## monoclinic rubidium tin hydride RbSnH [P21/m, #11]
r2SCAN results
hole effective mass mh* harmonically averaged over directions: 0.711 m0

## Hg2PI2 [P-1]
rVV10 results
hole effective mass mh* harmonically averaged over directions: 0.967 m0
Hill shear modulus: 8.82 GPa
Young's modulus E in the Hill approximation: 22.98 GPa
ν_VRH: 0.302
polycrystalline longitudinal sound velocity: 2.132 km s⁻¹